First-principles data

With r2SCAN, we obtain for AuNiBa2N (P4/mmm) a states at the Fermi level per eV per atom of its element (Ba 5d) of 0.43, a states at the Fermi level per eV per atom of its element (Ni 3d) of 0.57, a states at the Fermi level per eV per atom of its element (Au 5d) of 0.024 and a states at the Fermi level per eV per atom of its element (N 2p) of 0.28.

With r²SCAN+rVV10, we obtain for Ac3LaRb4S8 (R-3m) an electron effective mass of 0.69 m_e.

With r2SCAN, we obtain for ZrBeAcN3 (P21/m) an energy above hull of 0.0 meV/atom, a cohesive energy of 6.09 eV/atom, a density of 7.47 g/cm³ and a formation energy with spin-orbit coupling of -1.522 eV/atom.

Calculations on Au2CuHf (Pmmn) with r2SCAN yield a quadrupole coupling size (Cu) of 7.61 MHz and a highest NQR line (Cu) of 4.24 MHz.

Calculations on Na15Pb4 (I-43d) with r2SCAN (remark: metallic, and in good metals electrons carry most of the heat) yield a bulk over shear modulus of 1.80, a longitudinal sound speed of 2.74 km/s, a transverse sound speed of 1.55 km/s, a mean sound speed of 1.73 km/s, a Debye temperature of 165 K and a minimum lattice thermal conductivity of 0.33 W/(m K).

Calculations on TaTi3Se8 (R-3m) with r²SCAN+rVV10 yield a wavelength (dip in reflectance) of 480 nm and a reflectance (dip in reflectance) of 22 %.

Calculations on K6IBr5 (C2/m) with r²SCAN+rVV10 yield a formation energy of -1.93 eV/atom.

Calculations on Mg2AgBi (P4/mmm) with r2SCAN yield a states at the Fermi level per eV per atom of its element (Ag 4d) of 0.035, a states at the Fermi level per eV per atom of its element (Bi 6s) of 0.029 and a states at the Fermi level per eV per atom of its element (Bi 6p) of 0.26.

Calculations on Ru2MnTi (P4/mmm) with r2SCAN yield a magnetic moment of 0.82 μB/atom.

Calculations on LaCu2CmO4 (P-3m1) with r2SCAN yield a nearest neighbours (Cu–O) of 1.80 Å, a nearest neighbours (Cm–O) of 2.40 Å and a nearest neighbours (La–O) of 2.43 Å.

Calculations on Zn3Cu2V (P4/mmm) with r2SCAN yield an absorption of a small sphere in water (400 to 700 nm) of 14 μm²/μm³ and an absorption of a small sphere in water (700 to 1350 nm) of 4.8 μm²/μm³.

Calculations on RbNaTlF3 (P21/m) with r2SCAN yield a hole mass (along b) of 0.80 m_e, a hole mass (at 4° from a) of 10 m_e and a hole mass (at 4° from the normal to the ab plane) of 38 m_e.

With r²SCAN+rVV10, we obtain for Bi3CuY5 (P-62m) a net spin moment (with spin-orbit coupling) of 2.16 μB per formula unit.

Calculations on Bi4SnBa2 (I4/mmm) with r²SCAN+rVV10 yield a plasma frequency of 5.38 eV, a rms Fermi velocity of 8.93 ×10⁵ m/s, a resistivity times mean free path of 16.1 ×10⁻¹⁶ Ω m², a lowest plasma frequency of 3.38 eV, a highest plasma frequency of 6.15 eV and a resistivity times mean free path along best axis of 12.8 ×10⁻¹⁶ Ω m².

Calculations on Na17Al5O16 (Cm) with r²SCAN shifted to the HSE06 gap yield a refractive index at 589 nm (at 14° from c) of 1.57, a refractive index at 589 nm (at 44° from a) of 1.58 and a refractive index at 589 nm (along b) of 1.59.

Calculations on Zn3Au3Zr2 (R3m) with r2SCAN yield a mean Bader charge (Zr) of 1.70 e, a mean Bader charge (Au) of -1.20 e and a mean Bader charge (Zn) of 0.07 e.